DFT results

## a-Al14Y14Si13.1O40.7N18.3
r2SCAN+rVV10 results
remark: a learned potential made the glass
mass density ρ_m: 3.774 g cm⁻³
elastic modulus: 123 GPa
average cation coordination: 4.83
average bond distance: 2.014 Å
formation energy: -2.73 eV per atom

## a-Si-K-Mg-O (cation ratio Si:K:Mg = 50:29:21)
r2SCAN+rVV10 results
remark: a learned potential made the glass
mass density ρ_m: 2.418 g cm⁻³
elastic modulus: 50.9 GPa
average cation coordination: 4.85
average bond distance: 2.183 Å
formation energy: -2.85 eV per atom

## amorphous Hf47La30Y15Ba8 oxide
r²SCAN results
remark: a learned potential made the glass
dielectric constant κ (static): 20.0

## a-Hf-Al-Ti-O (cation ratio Hf:Al:Ti = 55:31:14)
r2SCAN+rVV10 results
remark: a learned potential made the glass
mass density ρ_m: 7.212 g cm⁻³
elastic modulus: 146 GPa
average cation coordination: 5.83
average bond distance: 2.016 Å
formation energy: -3.52 eV per atom